DFT results

Within DFT-PBE, wurtzite GaP [P63mc] is found to have a mean electron effective mass of 0.18 electron masses. In the lab, GaP (F-43m) shows an electron mass of 0.25 m_e (n-type, cyclotron mass, B along [100], pulsed-field cyclotron resonance).
CdZn₄O₅ [I-4m2] was studied in DFT-r2SCAN, where its mean electron effective mass equals 0.14 electron masses.
RbMgScN₂ [P-4m2] was studied in DFT (LDA), where its mean electron effective mass equals 0.40 electron masses.
Within DFT-PBE, Ba2ScNbO6 [P4/mmm] (remark: doubtful) is found to have a mean electron effective mass of 0.45 electron masses.
Within DFT-PBEsol, yttrium niobate [P-4m2] (remark: doubtful) is found to have a mean electron effective mass of 0.60 electron masses.
Within DFT-PBEsol, chalcopyrite AIS (-2% biaxial strain in the (110) plane) (remark: doubtful: the gap is so narrow that the bands may be inverted) is found to have a mean electron effective mass of 0.06 electron masses.
Within DFT (LDA), InGaSSe [P3m1] is found to have a mean electron effective mass of 0.09 electron masses.
titanium orthosilicate [Cmmm] was studied in revPBE, where its mean electron effective mass equals 0.86 electron masses.
Within LAK, SrAl₂SnO₆ [I-42m] is found to have a mean electron effective mass of 0.39 electron masses.
Within DFT-PBEsol, Ba2LaNbO6 [C2/m] (+1% biaxial strain in the (001) plane) is found to have a mean electron effective mass of 0.79 electron masses.
Na3LiS4 [P-3m1] (+2.4% biaxial strain in the (0001) plane, other dimensions held) was studied in DFT (LDA), where its mean electron effective mass equals 0.77 electron masses.
W₄S₃Se₅ [P3m1] (-1% biaxial strain in the (0001) plane) was studied in revTPSS (remark: doubtful), where its mean electron effective mass equals 0.50 electron masses.
NbSe₂Br₂ [C2/m] was studied in DFT (LDA) (remark: doubtful), where its mean electron effective mass equals 0.52 electron masses.
brookite titania (+0.5% biaxial strain in the (001) plane) was studied in DFT-PBEsol, where its mean electron effective mass equals 1.53 electron masses. When unstrained TiO2 (anatase, I41/amd) is measured, the electron mass is 1 m_e (smallest effective mass, slightly oxygen-deficient).
Within AM05, Ag2PbGeTe4 [Ama2] (-1.6% biaxial strain in the (001) plane) is found to have a mean electron effective mass of 0.36 electron masses.
Within PBE+D3, Mg₃Cd₂Zn₃O₈ [P3m1] (-1.5% uniaxial strain along [1-100]) is found to have a mean electron effective mass of 0.19 electron masses.